Calculated properties

Si$_3$CSn$_2$ [Imm2, No. 44], +1.5% (100) biaxial strain by PBEsol → volume 20.6 Å³/atom
W$_3$Mo [Ama2, No. 40] by PBEsol (remark: doubtful) → density of states within about 0.2 eV of the Fermi level 0.365 states/eV per atom
NiSnF$_6$ [R-3, No. 148], uniaxial strain ∥ [0001]: -3%, transverse dimensions constant by PBEsol+DMFT → largest lasting moment of a d shell in the paramagnet 1.929 μB, largest instantaneous moment of a d shell 1.947 μB
AlB$_4$N$_5$ [I-4, No. 82], +4.5% (001) biaxial strain by HSE06 → calculated smallest direct gap 6.658 eV
TiTaMoIr [F-43m] by PET-OMat-S (machine-learned potential) → longitudinal speed of sound in a polycrystal 5.219 km/s, transverse speed of sound in a polycrystal 2.813 km/s, elastic Debye temperature 371.9 K
Sn$_5$Ge$_4$Si [Imm2, No. 44], +1.5% [001]/[100] shear strain by PBEsol → lowest optical phonon at the zone centre (negative if imaginary) 33.99 cm⁻¹
TaSi$_2$C$_3$ [P3m1, No. 156], +1% uniaxial strain parallel to [0001] by HSE06 → lowest optical phonon at the zone centre (negative if imaginary) 60.63 cm⁻¹
Li$_2$In$_2$SeS$_3$ [C2, No. 5] by r²SCAN+D4 → electron effective mass 0.30 m_e